formula, space group, method, ΔEf [eV per atom]
LuAlSn, P-6m2, PET-OMat-S (machine-learned potential), -0.36